Computed values

[r2SCAN+rVV10] triclinic C15H12N6OPbS2 (P-1): elastic modulus c24 = 10.4 GPa, elastic modulus c25 = 0.6 GPa, elastic modulus c26 = 3.4 GPa, elastic modulus c34 = 8.9 GPa, elastic modulus c35 = -3.2 GPa, elastic modulus c36 = 0.7 GPa
[r²SCAN] monoclinic NaGeTaO5 (C2/c): elastic modulus c11 = 92.7 GPa, elastic modulus c12 = 68.3 GPa, elastic modulus c13 = 47.8 GPa, elastic modulus c22 = 223 GPa, elastic modulus c23 = 69.9 GPa, elastic modulus c33 = 226 GPa